DFT results

| crystal | system | functional | remark | ε(-1/-2) − E_VBM, 4H-SiC [eV] | -1/-2 ionization level below the CBM of 4H-SiC [eV] | (-1/-2) charge transition level above the a-SiO2 VBM [eV] | thermodynamic transition level (-1/-2), energy below the conduction band minimum of amorphous SiO2 [eV] |
|---|---|---|---|---|---|---|---|
| vacancy on the Si sublattice near the nitrided SiO2/4H-SiC interface on the polar faces | 3.2 Å into the 4H-SiC from interface 1, the Si face, (0001), of 4H-SiC against nitrided SiO2, at a site bonded to 4 C | HSE06 | one site in one model; a metastable level; this method missed its lab check | 2.10 | 1.03 | 4.63 | 2.85 |